DFT results

1. SrB2PtO6 (R-3, #148), Co_B defect, 1 out of 8: DFT-PBEsol (remark: doubtful: two programs disagree under PBEsol) net spin moment of the cell 4 μB, largest spin moment on one atom 2.651 μB
2. Cd4Hg2Se3Te3 (Pm, #6): hybrid DFT (HSE06) calculated widest gap near the Fermi level 0.603 eV, calculated gap between filled and empty levels 0.603 eV
3. SrLu2O4 (Cmcm), neutral Lu-on-Sr antisite, 28-atom cell, from the pure elements: DFT-PBEsol formation energy 0.54 eV
4. LaYCu2 (Fm-3m, #225): hybrid DFT (HSE06) calculated band gap 0.00 eV
5. B5PAs3Sb (R3m, #160), neutral Li_i defect, supercell size: 40 atoms: GFN1-xTB (tight binding) calculated widest gap near the Fermi level 0.853 eV, calculated gap between filled and empty levels 0.000 eV
6. CdSnPSb (Cc, #9), Ag_Cd defect, Ag doping level: 25%: DFT (r2SCAN) lattice constant a 8.792 Å, lattice constant b 8.816 Å, lattice constant c 7.367 Å, mean distance from the doped site to its 4 nearest neighbours 2.615 Å, change in volume per atom -1.596 %
7. monoclinic wolframite ScNbO4, Na_Nb defect, 1 out of 4: r2SCAN+D3(BJ)-ATM substitution energy 12.93 eV
8. TaPd3 (Pmmn, #59), (1 0 0) slab, 6.8 Å slab: r2SCAN+SOC (remark: doubtful: it includes the strain energy of another functional's geometry) surface energy 1.92 J/m2